Calculated properties

[DFT (r2SCAN)] Lu3ScGa2Al2O12 [R3] (remark: doubtful: the cell and its end members may not have kept one structure): formation energy referenced to the R3 phases of Lu2GaAlO6 and Sc2GaAlO6 = 5.585 meV/atom